DFT results

r2SCAN+U run on SrLaNiRuO6 (No. 7) finished: field gradient Vzz (Ru) = -0.69 ×10²¹ V/m², field gradient's asymmetry (Ru) = 1, quadrupole coupling size (Ru) = 7.73 MHz, highest NQR line (Ru) = 2.04 MHz